DFT results

Within r²SCAN+U, LiCo2CrO4 in P-1 is found to have a net moment of 0.8 μB per atom.